First-principles data

formula & symmetry & case & method & remark & result \\
\hline
MgSnAsP & I212121 & interstitial H & r2SCAN+rVV10, against HSE06's band edges & - & trap depth of the deepest defect level, relative to the nearest band edge 0.47 eV; defect donor level below the conduction band edge 0.47 eV; acceptor level position above E$_{v}$ 1.24 eV; defect formation energy of interstitial hydrogen in the +1 charge state for E$_{F}$ at the top of the valence band 0.45 eV \\
Ca3SnV4(PO4)8 & Cm & - & r2SCAN+U & - & density 3.42 g cm⁻³; formation energy with respect to competing phases 40 meV/atom \\
NaAlTe2 & I-42d & (102) surface & r2SCAN & perhaps lowered by a distortion & surface energy σ 0.35 J m⁻² \\
monoclinic Hg$_{3}$SeS$_{2}$ & C2 & - & r2SCAN & - & E$_{f}$ -0.24 eV/atom \\
ZrPdSb & Pnma & (210) surface & r2SCAN & - & WF 4.16 eV \\
monoclinic In$_{15}$YSb$_{16}$ & Cm & - & r2SCAN+rVV10 & - & average volume per atom 35.2 Å^3/atom \\
orthorhombic Ga$_{4}$Bi$_{2}$O$_{9}$ & Pbam & neutral vacancy on the bismuth sublattice (V$_{Bi}$), Bi-rich & r2SCAN & - & defect formation energy 6.61 eV \\
orthorhombic Al$_{2}$CrTi$_{3}$ & Cmmm & - & r2SCAN & - & average volume per atom 15.2 Å^3/atom \\
tetragonal ZnCd$_{2}$Hg$_{2}$Te$_{5}$ & I$\bar{4}$m2 & - & QSGW & - & smallest direct gap from quasiparticle self-consistent GW 1.23 eV \\
cubic FeCo$_{2}$Si & Fm$\bar{3}$m & - & r2SCAN, from the Fermi surface & - & average plasma frequency 6.30 eV \\
orthorhombic PdSe$_{2}$ & Pbca & - & r2SCAN & - & E$_{f}$ -0.33 eV/atom \\
monoclinic Ta$_{16}$GaBa$_{7}$O$_{48}$ & Cm & - & B3LYP & - & density 6.76 g cm⁻³; formation energy with respect to competing phases 36 meV/atom \\
tetragonal Al$_{2}$CoMn & I4/mmm & - & r2SCAN & - & E$_{f}$ -0.35 eV/atom \\
monoclinic Zn$_{16}$SbSe$_{15}$ & Cm & - & PBEsol & - & bulk modulus B$_{0}$ 63 GPa \\
hexagonal TaInSe$_{2}$ & P$\bar{6}$m2 & - & PBEsol & - & bulk modulus B$_{0}$ 53 GPa \\
monoclinic Fe$_{2}$Pb$_{3}$Te$_{2}$O$_{12}$ (100) surface & Cc & - & r2SCAN & may be polar & surface energy σ 0.78 J m⁻² \\